First-principles data

AlMo3 in Pm-3n, vacancy-mediated W diffusion, on Mo's site, paired with a vacancy of Mo by DFT (r2SCAN) -> magnetic moment of W (at the transition state) 0 μB, relaxation volume (at the transition state) -1.9 Å³, shortest W-Mo distance (at the transition state) 2.44 Å, shortest W-Al distance (at the transition state) 2.71 Å